When zincblende CdTe (F4̄3m) ((001) plane strained biaxially by +1.2%) is calculated with PBE, the lowest optical-branch frequency at the BZ center (negative for an imaginary mode) is 127.8 1/cm. When RbLiTa₂O₆ (P4/mmm) is calculated with PBE, the theoretical lowest direct bandgap is 2.073 eV. We ran PET-OMAD-S (machine-learned potential) on LiYInP₂ (Pmmm) and found that its volume is 18.6 Å³ per atom. We ran SevenNet-0 (machine-learned potential) on Ge2SiN4 (P21/m) (+3% biaxial strain in the (001) plane) and found that its volume is 12.4 Å³ per atom. We ran PBEsol on HfSi₂N₄ (Imma) and found that its ρ is 6.921 g/cm3, its average nearest-neighbour interatomic distance is 1.865 Å, its unit cell dimension a is 5.822 Å, its b lattice parameter is 5.858 Å, its c-axis lattice parameter is 8.180 Å and its average distance from the Hf site to its 6 nearest neighbors is 2.108 Å. We ran PBEsol on Hf₂Ta₃C₅ (R3̄m) and found that its bulk elastic modulus is 306 GPa. We ran PBE on SrY2Si2 (P4mm) (-1% uniaxial strain along [001]) and found that its strain energy Es is 0.252 meV per atom and its applied uniaxial stress (σ > 0 for tension) is -0.166 GPa. When InGaAl₂N₄ (P3m1) is calculated with PBE (remark: without LO-TO splitting), the highest Γ-point phonon frequency is 783 1/cm. We ran PBEsol on RbKO (P4/nmm) and found that its theoretical bandgap energy is 1.54 eV. When LiInTe₂ (R3m) is calculated with r2SCAN, the volume is 33.1 Å³ per atom. We ran PBE on Zn₂Cd₂Se₃Te (Pmm2) and found that its Debye temperature ΘD from the average sound velocity is 207.1 K. We ran PBE0@PBE on Ga₂AlAs₃ (I4̄m2) and found that its theoretical lowest direct bandgap is 2.213 eV.